Computed values

SnH2(NiPr2)⁻ + H dissociation channel of electron attachment to an isolated SnH3(NiPr2) molecule by r2SCAN-D4//ωB97X-D3(BJ) (remark: not checked against measurements) => thermochemical threshold energy at 0 K 1.03 eV
gas-phase dissociative ionization e⁻ + SiF2(OtBu) → SiF(OtBu) + F⁺ + 2 e⁻ by B2GP-PLYP-D3(BJ)//ωB97X-D3(BJ) (remark: not checked against measurements) => thermochemical threshold energy at 0 K 21.90 eV